Calculated properties

formula  symmetry  method  resistivity times mean free path along worst axis [×10⁻¹⁶ Ω m²]
Ca2Rh3P3  Immm  r²SCAN  56.4
hexagonal SrAg2Zn3  P6/mmm, no. 191  r²SCAN  12.0